DFT results

monoclinic hafnium(IV) oxide (P2₁/c), point defect Ti_Hf, charge -1, spin 1/2, about C1 symmetry, nucleus: Hf with 7 O at 2.04 to 2.29 Å, 3.22 Å from the atom with the most spin by r²SCAN on HSE06 geometries => net spin on the atom (in its Voronoi cell) 0.001 electrons